With HISS+SOC, we obtain for Zn2Ge2Sb3P (C2) a theoretical smallest direct gap of 0.952 eV.
With r2SCAN+SOC, we obtain for CuIr3Zr2Si4 (P-4m2) a density of states within about 0.2 eV of the Fermi level of 0.387 states/eV per atom.